DFT results

| formula | symmetry | case | method | remark | result | observed |
|---|---|---|---|---|---|---|
| MgCdGa4O8 | F-43m | +2% biaxial strain in the (001) plane | PBE | - | lowest optical phonon frequency at Γ (imaginary shown as negative) 113.8 1/cm; mean clamped-ion dielectric constant 4.183; n_∞ (orientational average) 2.045 | - |
| Na3OCl | Pm-3m | -1% biaxial strain in the (111) plane | PBEsol | - | lowest optical phonon frequency at Γ (imaginary shown as negative) 72.63 1/cm; mean clamped-ion dielectric constant 2.933; n_∞ (orientational average) 1.713; double refraction (n_e − n_o) 0.001 | - |
| rhombohedral Cd2AsBr | R-3m, #166 | - | MACE-MPA-0 (machine-learned potential) | - | lowest optical phonon frequency at Γ (imaginary shown as negative) -43.52 1/cm | - |
| MoS2 (molybdenum(IV) sulfide) | - | two-dimensional structure, biaxially strained in plane by -2.4% | PBE | - | lowest optical phonon frequency at Γ (imaginary shown as negative) 282.1 1/cm | - |
| trigonal GaAl2As2Bi | P3m1, #156 | - | LDA | - | lowest optical phonon frequency at Γ (imaginary shown as negative) 41.68 1/cm | - |
| tetragonal NaKSe | P4/nmm, #129 | - | PBEsol | - | lowest optical phonon frequency at Γ (imaginary shown as negative) 84.98 1/cm; mean clamped-ion dielectric constant 3.666; n_∞ (orientational average) 1.915; double refraction (n_e − n_o) -0.001 | - |
| rhombohedral Ni2PtCo2 | R3m, #160 | - | PET-OMat-S (machine-learned potential) | - | lowest optical phonon frequency at Γ (imaginary shown as negative) 66.62 1/cm | - |
| orthorhombic NiPdRhFe | Pmmm, #47 | - | PET-OMat-S (machine-learned potential) | - | lowest optical phonon frequency at Γ (imaginary shown as negative) 132.1 1/cm | - |
| orthorhombic PdLiKBr4 | Pmmm, #47 | - | LDA | - | lowest optical phonon frequency at Γ (imaginary shown as negative) 29.09 1/cm | - |
| rhombohedral HgSbO2 | R-3m, #166 | - | PBEsol | doubtful: it relaxed to a cell whose proportions differ from the given one's by over 8% | lowest optical phonon frequency at Γ (imaginary shown as negative) 10.74 1/cm | - |
| rhombohedral CuInS2 (copper indium disulfide) | R-3m, #166 | - | PBEsol | - | lowest optical phonon frequency at Γ (imaginary shown as negative) 81.83 1/cm | - |
| marcasite-type ruthenium ditelluride | Pnnm, #58 | +2.4% uniaxial strain parallel to [100] | PBE | - | lowest optical phonon frequency at Γ (imaginary shown as negative) 97.63 1/cm | - |
| tetragonal PbGe7 | I-42m, #121 | - | MACE-MPA-0 (machine-learned potential) | - | lowest optical phonon frequency at Γ (imaginary shown as negative) 57.76 1/cm | - |
| hexagonal TiO2 (titania) | P6_222, #180 | biaxially strained by -4.5% in the (11-20) plane, cell otherwise fixed | PBEsol | - | lowest optical phonon frequency at Γ (imaginary shown as negative) -134.4 1/cm; mean clamped-ion dielectric constant 3.679; n_∞ (orientational average) 1.918 | unstrained TiO2 (anatase, I41/amd): refractive index 2.49 (at 589 nm, bulk); unstrained TiO2 (rutile, P42/mnm): electronic permittivity 7.37 (weighted mean over directions) |
| orthorhombic ordered W0.5Mo0.5Si2 | Cmmm, #65 | - | PET-OMAD-S (machine-learned potential) | - | lowest optical phonon frequency at Γ (imaginary shown as negative) 181.5 1/cm | - |
| InTe | - | sheet, on the lattice of InSe | PET-OMAD-S+D3(BJ) (machine-learned potential) | - | lowest optical phonon frequency at Γ (imaginary shown as negative) 25.36 1/cm | - |
| GePb3C6 | Cm | - | PET-MAD-S 1.6 (machine-learned potential) | - | lowest optical phonon frequency at Γ (imaginary shown as negative) 16.42 1/cm | - |
| AlSn2VO8 | I-4 | - | PET-MAD-S 1.6 (machine-learned potential) | - | lowest optical phonon frequency at Γ (imaginary shown as negative) 111.6 1/cm | - |
| tetragonal ZrAu2CaSe4 | I-4m2, #119 | - | PET-OMAD-S (machine-learned potential) | - | lowest optical phonon frequency at Γ (imaginary shown as negative) -81.29 1/cm | - |
| trigonal Te | P3121 | - | PBE+D3 | - | lowest optical phonon frequency at Γ (imaginary shown as negative) 79.36 1/cm | - |
| monoclinic ordered Hf0.25Ti0.75O2 | P2, #3 | - | PBE | - | lowest optical phonon frequency at Γ (imaginary shown as negative) 106.1 1/cm; mean clamped-ion dielectric constant 6.593; n_∞ (orientational average) 2.568 | - |
| hexagonal-diamond germanium | P6_3/mmc, #194 | (0001) biaxial strain, ε = -1.2% | Tersoff (force field) | - | lowest optical phonon frequency at Γ (imaginary shown as negative) 113.7 1/cm | - |
| hexagonal CdS (cadmium(II) sulfide) | P6_3mc, #186 | at the lattice parameters of CdSe | LDA | - | lowest optical phonon frequency at Γ (imaginary shown as negative) 50.47 1/cm | - |
| cubic NiSi2 (nickel disilicide) | Fm-3m, #225 | biaxially strained by +1.5% in the (001) plane, cell otherwise fixed | PBE | - | lowest optical phonon frequency at Γ (imaginary shown as negative) 278.0 1/cm | - |